{"compound": "NiPdSe2", "space_group": "P-1", "method": "DFT-HSE06", "calculated Eg^dir [eV]": 0.71}
{"compound": "Ba3In2Sr2", "space_group": "No. 166", "method": "DFT-r2SCAN", "In local moment [μ_B]": -0.07}
{"compound": "FeZn2", "space_group": "Cmcm", "method": "DFT-r2SCAN", "absorption cross section per particle volume (C_abs/V) for a small sphere immersed in water, 400 to 700 nm [μm²/μm³]": 16, "absorption cross section per particle volume (C_abs/V) for a small sphere immersed in water, 700 to 1350 nm [μm²/μm³]": 5.3}
{"compound": "Na4BiIn3O8", "space_group": "R-3m", "method": "DFT-r2SCAN", "ΔEf [eV/atom]": -1.73}